r²SCAN run on HfNi2Si3 (I4/mmm, #139) finished: ΔEf = -0.7 eV per atom
r2SCAN+rVV10 run on CuZn2AlTe4 (Pnma, #62) finished: ΔEf = -0.4 eV per atom
r²SCAN run on SrAlH4Cl (P-1, #2) finished: ΔEf = -0.8 eV per atom
r²SCAN run on Cu5Hg2Ga5Cl24 (P2), no spin finished: ΔEf = -1.0 eV per atom
r²SCAN run on Ti4Al2CN (P-3m1) finished: ΔEf = -1.0 eV per atom
r2SCAN+rVV10 run on HfGe2N4 (P-3m1, #164) finished: ΔEf = -0.7 eV per atom
r²SCAN run on Er2Ni2Ga (Immm, #71) finished: ΔEf = -0.6 eV per atom
r²SCAN run on Si7P6S2 (P2/m, #10) finished: ΔEf = -0.3 eV per atom
r²SCAN run on Y2Zr3Si3 (Cmcm, #63) finished: ΔEf = -0.8 eV per atom
r²SCAN run on RhB3S3 (Cm, #8) finished: ΔEf = -0.3 eV per atom
r²SCAN run on ZrTa4C5 (I4/m, #87) finished: ΔEf = -0.8 eV per atom
r2SCAN+D3 run on La(SO4)Br (R3m, #160) finished: ΔEf = -2.2 eV per atom
r2SCAN+rVV10 run on TlYS2 (R-3m, #166) finished: ΔEf = -1.7 eV per atom
r2SCAN+rVV10 run on AcSBr (F-43m, #216) finished: ΔEf = -2.4 eV per atom
r²SCAN run on La3Co4Ge2Si2 (Immm, #71) finished: ΔEf = -0.6 eV per atom
r2SCAN+U run on Pb3NiF4 (P-43m, #215) finished: ΔEf = -1.4 eV per atom
GGA-PBE run on LiPd (P-6m2, #187) finished: ΔEf = -0.4 eV per atom
r2SCAN+rVV10 run on IrSn2 (Fm-3m, #225) finished: ΔEf = -0.3 eV per atom
r²SCAN run on L21 Pd2MnSn finished: ΔEf = -0.5 eV per atom
r²SCAN run on Li2PtSi3 (R-3m) finished: ΔEf = -0.3 eV per atom
r²SCAN run on Sc2Hf (C2/m, #12) finished: ΔEf = 0.0 eV per atom
r2SCAN+rVV10 run on CsBaSrPt (P3m1, #156) finished: ΔEf = -0.4 eV per atom
r2SCAN+rVV10 run on HfSnO4 (Pmn21, #31) finished: ΔEf = -2.9 eV per atom
r²SCAN run on La2NiC2 (I4/mmm, #139) finished: ΔEf = -0.1 eV per atom